DFT-HSE06 predicts that a (010) slab of TlNi3O6 (thallium nickel oxide) in C2/m, #12 (16.9 Å slab) has a net moment of 0.1 μB/atom.

DFT-r2SCAN gives the (100) surface of UAsS in P4/nmm (7.6 Å film) a net moment of 0.8 μB/atom.

DFT-HSE06 predicts that MnPt4Co2Ni2 in Immm has a net moment of 1.3 μB/atom.

DFT (LDA) gives Cu2MoBr6 (copper molybdenum bromide) in R-3, #148 a net moment of 0.2 μB/atom.